Computed values

With r2SCAN, we obtain for InGa2P3 (Cmc21, #36) an ε_elec from r2SCAN of 9.26.

With r2SCAN, we obtain for MgAl2Se4 (R-3m, #166) an ε_elec from r2SCAN of 5.28.

With r2SCAN, we obtain for Cd2ZnSe2S (Cmc21, #36) an ε_elec from r2SCAN of 6.06.

Calculations on CsTl3Sn4S6 (R3) with r2SCAN yield an ε_elec from r2SCAN of 6.61.

Calculations on cinnabar-type HgSe with r2SCAN yield an ε_elec from r2SCAN of 9.93. Experimentally, HgSe (cubic, F-43m) has an electronic permittivity of 11.

With r2SCAN, we obtain for AuGaO2 (R-3m, #166) an ε_elec from r2SCAN of 7.34.

Calculations on Ga19P7Se13 (Cm, #8) with r2SCAN yield an ε_elec from r2SCAN of 7.97.

Calculations on Sn3W2O9 (P21/c) with r2SCAN yield an ε_elec from r2SCAN of 4.11.

Calculations on 2H delafossite CuGaO2 with r2SCAN yield an ε_elec from r2SCAN of 5.47.

Calculations on GaAl4Sb5 (I-4) with r2SCAN yield an ε_elec from r2SCAN of 10.99.

With r2SCAN, we obtain for Mg5ZnSn6Sb12 (I-4, #82) an ε_elec from r2SCAN of 12.96.

With r2SCAN, we obtain for Cd3Ge2Te3Se2 (R3m, #160) an ε_elec from r2SCAN of 13.88.

Calculations on Mg2In4Se3S5 (Cm, #8) with r2SCAN yield an ε_elec from r2SCAN of 6.07.

With r2SCAN, we obtain for CuSbTeS (Pnma) an ε_elec from r2SCAN of 17.69.

Calculations on Cu2Al2Te3Se (Fmm2, #42) with r2SCAN yield an ε_elec from r2SCAN of 8.18.

With r2SCAN, we obtain for Li3Zr2TiRh3Sn2Ge (Imm2, #44) an ε_elec from r2SCAN of 17.65.

Calculations on Ga3AsS3 (Cm) with r2SCAN yield an ε_elec from r2SCAN of 7.20.

With r2SCAN, we obtain for KCaCdAlS4 (Pc, #7) an ε_elec from r2SCAN of 4.27.

Calculations on Na5AgP6O18 (P1, #1) with r2SCAN yield an ε_elec from r2SCAN of 2.42.

With r2SCAN, we obtain for Ti2SnO6 (Pbcn, #60) an ε_elec from r2SCAN of 5.72.

Calculations on Be3Sn2P4Se (I-4m2, #119) with r2SCAN yield an ε_elec from r2SCAN of 8.75.

With r2SCAN, we obtain for CaMg2(CO3)3 (Cc, #9) an ε_elec from r2SCAN of 2.64.

With r2SCAN, we obtain for MgHfSb2O8 (Immm, #71) an ε_elec from r2SCAN of 3.92.

Calculations on BaSi2O5 (Pnma) with r2SCAN yield an ε_elec from r2SCAN of 2.65.